Task: estimate the r2SCAN+rVV10 result for the (10-17) surface of NaZn4As3 [R-3m].
Answer: E_surf 0.6 J/m^2

Q: What does r2SCAN meta-GGA give for MgCdSeS(11-20) [P3m1, #156]?
A: The E_surf is 0.4 J/m^2.

Q: What does r2SCAN+U give for CaMnSnO4(211) [Imma, #74]?
A: The E_surf is 1.1 J/m^2.

Task: estimate the r2SCAN meta-GGA result for the (102) surface of Tb4RuTe [Pnma].
Answer: E_surf 0.8 J/m^2

Task: estimate the r2SCAN meta-GGA result for the (001) surface of Sm5Ir2Bi [I4/mcm].
Answer: E_surf 0.7 J/m^2

Q: What does r2SCAN+U give for NiS3O9(010) [Cc, #9]?
A: The E_surf is 0.4 J/m^2.

Q: What does GGA-PBEsol give for the (211) surface of Ti3InN [Pm-3m]?
A: The E_surf is 2.2 J/m^2.

Task: estimate the r2SCAN meta-GGA result for the (031) surface of ZrFeCo [Imma].
Answer: E_surf 2.4 J/m^2

Q: What does r2SCAN meta-GGA give for chalcopyrite MgSnP2(110)?
A: The E_surf is 0.8 J/m^2.

Q: What does r2SCAN+rVV10 give for Mn3Pd7(151) [Cmmm, #65]?
A: The E_surf is 1.8 J/m^2.

Task: estimate the r2SCAN meta-GGA result for the (01-18) surface of Pt2Cu3 [R-3m].
Answer: E_surf 1.8 J/m^2

Q: What does r2SCAN meta-GGA give for Mo3N2(001) [C2/m, #12]?
A: The E_surf is 2.1 J/m^2.

Task: estimate the r2SCAN+rVV10 result for 1T-moly disulfide(10-11) (remark: perhaps lowered by a distortion).
Answer: E_surf 0.3 J/m^2

Task: estimate the GGA-PBEsol result for La3MgN(210) [Pm-3m, #221].
Answer: E_surf 1.0 J/m^2

Task: estimate the r2SCAN meta-GGA result for Mg5Pd10Si16(110) [F-43m, #216].
Answer: E_surf 1.2 J/m^2

Q: What does r2SCAN meta-GGA give for NaLaMgWO6(001) [C2/m, #12]?
A: The E_surf is 0.8 J/m^2.

Q: What does r2SCAN meta-GGA give for CaTi2Rh3(001) [P4/mmm, #123]?
A: The E_surf is 0.8 J/m^2.

Q: What does r2SCAN meta-GGA give for yttrium nickel borocarbide(110) [I4/mmm, #139] (no spin)?
A: The E_surf is 1.9 J/m^2.

Task: estimate the r2SCAN meta-GGA result for Er2Rh12Ge7(20-21) [P-6, #174].
Answer: E_surf 1.8 J/m^2

Q: What does r2SCAN meta-GGA give for NiAs-type titanium monoantimonide(10-12)?
A: The E_surf is 1.1 J/m^2.

Task: estimate the r2SCAN meta-GGA result for CsPt2P2(001) [I4/mmm, #139] (remark: perhaps lowered by a distortion).
Answer: E_surf 0.3 J/m^2

Task: estimate the r2SCAN meta-GGA result for Lu3Al(21-30) [P63/mmc, #194].
Answer: E_surf 1.3 J/m^2

Task: estimate the r2SCAN+rVV10 result for HgZn2Te3(33-1) [Cc, #9].
Answer: E_surf 0.4 J/m^2

Q: What does r2SCAN meta-GGA give for HfZrO(011) [P21/c, #14]?
A: The E_surf is 1.8 J/m^2.